{"formula": "zinc-blende GaAs", "case": "Be(Ga)–V(As), charge 0, atom: As with 1 Be at 2.21 Å and 3 Ga at 2.45 to 2.46 Å, 2.2 Å from the defect", "xc": "r2SCAN", "remark": "the vacancy's electrons may be shared out unevenly", "As Bader charge q (ground state) [e]": -1.03, "change in As Bader charge relative to the perfect crystal [e]": -0.36}
{"formula": "Si", "sg": "Fd-3m", "case": "cleavage fracture on a (111) plane decorated with As_Si substitutional defects, 3.9 As per nm² or 1 per 2 primitive cells of the plane, neutral cell, cut between atomic planes 2.36 Å apart, with As on the relaxed surface after cleaving", "xc": "r2SCAN", "As Bader charge [e]": -0.72, "shortest As-Si interatomic distance [Å]": 2.416, "height of arsenic relative to the outermost substrate atom [Å]": 0.37, "atomic magnetic moment of arsenic [Bohr magnetons]": 0.01}
{"formula": "CuAu-type InGaAs2", "case": "Si(Ga)–V(As), In and Ga in alternate (001) planes (the real alloy is mostly random), charge 0, atom: As with 1 Si at 2.47 Å, 1 Ga at 2.49 Å and 2 In at 2.63 to 2.64 Å, 2.5 Å from the defect", "xc": "r2SCAN", "remark": "the vacancy's electrons may be shared out unevenly", "As Bader charge q (ground state) [e]": -0.75, "change in As Bader charge relative to the perfect crystal [e]": -0.06}
{"formula": "4H-SiC", "sg": "P63mc", "case": "Al on Si's site next to As on Si's site, 4H polytype, charge 0, on the Si site with 4 C at 1.89 to 1.90 Å and the Si site with 4 C at 1.88 to 1.89 Å, atom: As with 4 C at 1.89 to 1.93 Å, part of the defect", "xc": "r2SCAN", "As Bader charge q (ground state) [e]": 1.34}